Simulation summary

| Formula | System | Functional | Remark | Stable charge state at the a-HfO2 VBM [e] | q at EF = E_CBM of amorphous HfO2 [e] |
|---|---|---|---|---|---|
| O-deficient site (V_O) with added H close to the a-HfO2/a-Al2O3 interface | a-HfO2 side of interface 1, d = 1.9 Å | TASK | one site in one model; shallow levels aren't counted; the passivant doesn't stay bonded at the defect; a nearby site is lower; a lower state of another sort isn't counted; includes a wider rearrangement of the stack | 3 | -1 |
| N_O near the a-HfO2/a-SiO2 interface | 1.3 Å from interface 1 in a-HfO2, coordinated by 3 Hf | TASK | one site in one model; shallow levels aren't counted; includes a wider rearrangement of the stack; a more oxidized form may be more stable | 5 | -1 |